Computed values

Q: What does PBEsol ΔSCF on r2SCAN geometries give for a Ta atom (bonded to 4 N at 2.13 to 2.33 Å and 1 Ta at 3.09 Å; 2.2 Å into the electrode from the electrode's outer plane) in a stack of monoclinic HfO2(001) between TaN(001) electrodes (remark: atoms' shifts narrowly missed their lab check; one small model of the interface; the stack has a lower, rebuilt form)?
A: The Ta 4f BE shift vs. TaF₅(g) (solid from E_F, gas from E_vac) is -11.91 eV, the Ta 4f BE shift vs. the electrode-interior average is -0.41 eV, the ΔE_B(Ta 4f, initial state) relative to the electrode interior mean is -0.46 eV and the final-state effect on the tantalum 4f binding energy relative to the average inside the electrode is 0.05 eV.

Q: What does LAK ΔSCF on r2SCAN geometries give for a Ta atom (bonded to 1 O at 2.11 Å, 5 N at 2.21 to 2.33 Å and 1 Ta at 2.73 Å; in the electrode's outer plane) in a stack of TaN(001)/a-Al₂O₃/TaN(001) (+4.8 O/nm²) (remark: atoms' shifts narrowly missed their lab check; one small model of the interface; the stack has a lower, rebuilt form)?
A: The Ta 4f BE shift vs. TaF₅(g) (solid from E_F, gas from E_vac) is -11.84 eV and the Ta 4f BE shift vs. the electrode-interior average is -0.19 eV.

Task: estimate the PBEsol ΔSCF on r2SCAN geometries result for a Ta atom (bonded to 1 O at 1.97 Å and 5 N at 2.13 to 2.40 Å; in the electrode's outer plane) in a stack of TaN(001)/a-SiO₂/TaN(001) (+4.0 O/nm²) (remark: atoms' shifts narrowly missed their lab check; one small model of the interface).
Answer: Ta 4f BE shift vs. TaF₅(g) (solid from E_F, gas from E_vac) -10.77 eV, Ta 4f BE shift vs. the electrode-interior average 0.58 eV, ΔE_B(Ta 4f, initial state) relative to the electrode interior mean 0.52 eV and final-state effect on the tantalum 4f binding energy relative to the average inside the electrode 0.06 eV